Calculated properties

Within PET-OMat-S (machine-learned potential), Al4PAs2Sb (Cm) is found to have a V/N of 24 Å^3/atom.
AuBSi (#194) was studied in PBEsol, where its density of states N(E) averaged over approximately EF ± 0.2 eV equals 0.154 states/eV per atom.
Within PBE, CuNiAl3 (P3m1) is found to have a formation energy from the elements of -0.4 eV atom⁻¹.
Within PBE, BaHf2O6Sr (#125) is found to have a formation energy from the elements of -3.3 eV atom⁻¹.
AsGaIn5P2Sb3 (#6) (shear strain of +3.6% between the [010] and [001] directions) was studied in PBEsol, where its strain energy per atom equals 2.503 meV atom⁻¹ and its shear stress τ equals 0.763 GPa.
LiCdNi2F7 (Imma) was studied in r2SCAN, where its highest spin magnetic moment among all atomic sites equals 1.750 μB.
B4CoFe5Mn2 (#6) was studied in PET-OMat-S (machine-learned potential), where its B0 equals 160 GPa.
Cr2LaO6Sc (#146) (pressurized to 5 GPa) was studied in LDA+U, where its theoretical E_gap equals 2.9 eV.
PdPt2 (P63/mmc) was studied in PBE, where its density of states N(E) averaged over approximately EF ± 0.2 eV equals 1.929 states/eV per atom.
Within r2SCAN+D3(BJ)-ATM, Al2BiLaO6 (#155) (-1% isotropic strain within the (0001) plane) is found to have a strain energy per atom of 3.197 meV atom⁻¹ and a mean in-plane stress σ∥ (positive = tensile) of -4.836 GPa.
Within TPSS, IrInP (F-43m) is found to have a V/N of 19 Å^3/atom.
Within PET-OMat-S (machine-learned potential), Fe3O6Te (#146) is found to have a V/N of 12 Å^3/atom.